Relaxed structures from a DFT study of the reaction Ti(CH3CH(CH3)O)4* → Ti(CH3CH(CH3)O)3(CH3C(CH3)O)* + H* on Si-terminated C54-TiSi2(111) precovered with 2.8 CH3CH(CH3)O per nm²

They can include metastable forms and reference structures, such as a clean host or a free molecule. Learned potentials proposed many of the starting structures, and made any amorphous part.

A slab (C15H35O5Si64Ti32), relaxed in rev-vdW-DF2 with the first 40 atoms held:
151
Lattice="13.9682 0 0 -5.9337 13.0041 0 0 0 30" pbc="T T F"
Si 10.981 0.555 6
Si 1.509 2.181 6
Si 6.006 3.806 6
Si 10.502 5.432 6
Si 1.03 7.057 6
Si 5.526 8.683 6
Si -3.946 10.308 6
Si 0.551 11.934 6
Si 8.08 1.548 6.934
Si -1.392 3.174 6.934
Si 3.104 4.799 6.934
Si 7.601 6.425 6.934
Si -1.871 8.05 6.934
Si 2.625 9.676 6.934
Si 7.122 11.301 6.934
Si -2.35 12.927 6.934
Ti 13.449 0.798 7.256
Ti 3.977 2.423 7.256
Ti 8.473 4.049 7.256
Ti -0.999 5.674 7.256
Ti 3.498 7.3 7.256
Ti 7.994 8.925 7.256
Ti -1.478 10.551 7.256
Ti 3.019 12.176 7.256
Ti 6.051 0.165 8.19
Ti 10.548 1.791 8.19
Ti 1.076 3.416 8.19
Ti 5.572 5.042 8.19
Ti 10.068 6.667 8.19
Ti 0.597 8.293 8.19
Ti 5.093 9.918 8.19
Ti -4.379 11.544 8.19
Si 1.948 1.04 8.512
Si 6.445 2.666 8.512
Si 10.941 4.291 8.512
Si 1.469 5.917 8.512
Si 5.965 7.542 8.512
Si -3.506 9.168 8.512
Si 0.99 10.793 8.512
Si 5.486 12.419 8.512
Si 8.483 0.453 9.443
Si 12.995 2.071 9.44
Si 3.529 3.714 9.447
Si -1.468 6.946 9.435
Si -1.919 11.828 9.438
Si 8.035 5.313 9.459
Si 3.055 8.586 9.455
Si 7.548 10.185 9.457
Si 4.334 1.297 9.739
Si 8.837 2.918 9.712
Si -0.656 4.554 9.733
Si 3.856 6.18 9.746
Si 8.363 7.77 9.726
Si -1.117 9.413 9.706
Si 3.376 11.052 9.707
Si 7.868 12.666 9.722
Si 10.892 0.637 10.546
Si -4.01 10.413 10.543
Si 1.487 2.301 10.592
Si 5.904 3.895 10.556
Si 0.979 7.21 10.58
Si 5.447 8.765 10.552
Si 0.463 12.059 10.573
Si 10.465 5.523 10.692
Ti 6.796 1.524 11.106
Ti 11.316 3.108 11.112
Ti 1.826 4.806 11.083
Ti 6.329 6.388 11.123
Ti -3.141 8.048 11.056
Ti 1.353 9.699 11.101
Ti 5.856 11.259 11.12
Ti -3.595 12.895 11.105
Ti 13.327 0.845 11.916
Ti 8.436 4.14 11.895
Ti 7.952 8.985 11.897
Ti -1.542 10.633 11.871
Ti 2.885 12.259 11.88
Ti 3.895 2.495 11.978
Ti -1.155 5.72 12.009
Ti 3.413 7.414 11.984
Si 4.816 0.098 12.234
Si 9.178 1.761 12.19
Si -0.172 3.341 12.164
Si 4.244 5.029 12.206
Si 8.818 6.624 12.199
Si -0.647 8.282 12.199
Si 3.777 9.938 12.201
Si 8.264 11.512 12.208
Si 11.042 0.354 12.909
Si 1.544 1.601 12.929
Si 6.17 3.683 12.908
Si 1.075 6.572 12.9
Si 5.673 8.548 12.907
Si -3.812 10.138 12.909
Si 0.672 11.652 13.116
Si 10.389 4.501 13.479
O -2.353 5.699 13.751
O 2.782 2.235 13.934
O 2.305 7.208 13.925
H -1.634 7.416 14.572
H 2.549 4.154 14.659
H 9.14 2.247 14.752
H 2.721 9.788 14.795
O 0.708 11.447 14.784
H 9.866 7.462 14.85
O 10.493 3.812 14.995
C -2.149 6.521 14.966
C 2.64 3.137 15.084
H -1.252 12.072 15.099
H 0.477 2.902 15.287
H 4.796 3.229 15.297
C 2.105 7.759 15.278
H 1.038 8.043 15.336
H -0.332 5.437 15.384
H 4.032 8.733 15.421
C 2.963 8.984 15.502
H -1.111 9.624 15.454
C 9.631 2.812 15.571
C 10.505 6.952 15.587
H 11.289 1.432 15.749
C -0.401 11.654 15.677
H 7.95 4.168 15.777
C 1.396 2.775 15.879
C 3.906 3.017 15.909
C -1.23 5.781 15.919
H 9.958 6.101 16.015
H 1.774 5.779 16.115
H 1.452 1.729 16.221
H 3.47 6.342 16.161
H 6.266 0.602 16.257
H 3.998 2.001 16.32
C 2.42 6.653 16.271
C -0.823 10.314 16.263
C 10.499 1.863 16.381
C 8.551 3.491 16.402
H -1.736 4.907 16.351
H -3.247 7.668 16.396
H 2.774 9.37 16.516
H 3.882 3.734 16.744
H -0.914 6.458 16.73
C 0.031 12.661 16.733
H 9.891 1.04 16.786
H 7.878 2.736 16.838
H 1.321 3.421 16.767
H 0.007 9.868 16.834
H -1.686 10.438 16.935
H 10.973 2.397 17.22
H 9.002 4.069 17.224
H 2.268 7.015 17.299
H 0.89 12.27 17.3
H -0.79 12.866 17.437
